First-principles data

r²SCAN with spin–orbit coupling predicts that mobile electrons in NdScO<sub>3</sub> in Pnma, #62 has a highest power factor over relaxation time (300 K) of 16 ×10¹⁰ W/(m K² s), a highest power factor over relaxation time (600 K) of 39 ×10¹⁰ W/(m K² s) and a highest power factor over relaxation time (900 K) of 48 ×10¹⁰ W/(m K² s).
HSE06 with spin–orbit coupling gives p-type carriers in Hg<sub>3</sub>TeSe<sub>2</sub> in Cc, #9 a highest power factor over relaxation time (300 K) of 4.6 ×10¹⁰ W/(m K² s), a highest power factor over relaxation time (600 K) of 15 ×10¹⁰ W/(m K² s) and a highest power factor over relaxation time (900 K) of 27 ×10¹⁰ W/(m K² s).
HSE06 with spin–orbit coupling predicts that holes in Cs2H6TeO6Cl2 in P21/c (remark: The holes are so heavy that they may hop rather than move in bands, which the calculation assumes) has a highest power factor over relaxation time (300 K) of 4.5 ×10¹⁰ W/(m K² s), a highest power factor over relaxation time (600 K) of 3.7 ×10¹⁰ W/(m K² s) and a highest power factor over relaxation time (900 K) of 3.2 ×10¹⁰ W/(m K² s).
HSE06 with spin–orbit coupling predicts that mobile electrons in Sr<sub>2</sub>TaN<sub>3</sub> in Cmc2<sub>1</sub>, #36 has a highest power factor over relaxation time (with a coefficient of at least 100 microvolt per K, 300 K) of 3.0 ×10¹⁰ W/(m K² s) and a highest power factor over relaxation time (with a coefficient of at least 100 microvolt per K, 600 K) of 8.2 ×10¹⁰ W/(m K² s).